DFT results

Compound & System & Functional & Remark & Surface reaction barrier starting from the adsorbed state [eV] & Transition-state level, with the zero of energy at the separated reactants [eV] \\
\hline
Si(100)-(2×1), with one Cl on each dimer atom & reaction SiH3Me → SiH2Me* + H* (opening one of the surface's Si-Si bonds; SiH3Me = methylsilane), 1.18 nm² cell & r²SCAN+rVV10 & this method missed its lab check on barriers; a higher saddle may lie on the way & 2.16 & 1.96 \\